* SrCa5Se6 (space group C2/m), (010) surface, 6.3 Å film: PBEsol ionisation energy 4.02 eV